Simulation summary

amorphous In-Zn oxide (In:Zn = 1:1), O atom (bonded to 2 In and 2 Zn; 3.00 Å from the defect) at interstitial H (charge -1; as H on metal; nearest metals Zn at 1.6 Å, Zn at 1.6 Å, In at 2.9 Å, In at 2.9 Å and In at 3.2 Å) by r2SCAN (remark: such values missed their lab check; a learned potential made the glass; usually not the lowest form at this charge; includes a lasting rearrangement of the glass) => ¹⁷O quadrupole coupling C_Q (eQV_zz/h) 2.65 MHz, quadrupole asymmetry parameter η 0.87